DFT-r2SCAN run on Ga2Ti8C4Sb3 (R3m) (remark: the magnetic order is undecided) finished: largest atomic moment = 0.12 μB, magnetisation = 0.03 T, size of the spin polarisation at Fermi level = 24 %
DFT-r2SCAN run on La8Ti8WTcSb6O48 (P312) (remark: the magnetic order is undecided) finished: largest atomic moment = 1.69 μB, magnetisation = 0.04 T, lead of parallel spins over the best other order = 0.0 meV per magnetic atom
DFT-r2SCAN run on AlNp6O12 (R-3) finished: largest atomic moment = 2.95 μB, magnetisation = 0.91 T, size of the spin polarisation at Fermi level = 100 %, lead of parallel spins over the best other order = 20 meV per magnetic atom
r²SCAN+rVV10 run on Pu2Ba2CsO6F (Cmcm) (remark: the magnetic order is undecided) finished: largest atomic moment = 3.50 μB, magnetisation = 0.42 T, lead of parallel spins over the best other order = 0.0 meV per magnetic atom
DFT-r2SCAN run on PbInTi2 (P4/mmm) finished: largest atomic moment = 1.05 μB, magnetisation = 0.00 T, size of the spin polarisation at Fermi level = 0.00 %, lead of parallel spins over the best other order = -55 meV per magnetic atom
r²SCAN+rVV10 run on Sn2Pd4Rb2Cs (Fmm2) (remark: the magnetic order is undecided) finished: largest atomic moment = 0.06 μB, magnetisation = 0.02 T, size of the spin polarisation at Fermi level = 1 %
DFT-r2SCAN run on Cr3MgN4 (Cmmm) finished: largest atomic moment = 2.28 μB, magnetisation = 0.00 T, size of the spin polarisation at Fermi level = 0.00 %, lead of parallel spins over the best other order = -144 meV per magnetic atom
DFT-r2SCAN run on SnW13V3Sb (I4mm) finished: largest atomic moment = 0.98 μB, magnetisation = 0.00 T, size of the spin polarisation at Fermi level = 0.00 %, lead of parallel spins over the best other order = -6 meV per magnetic atom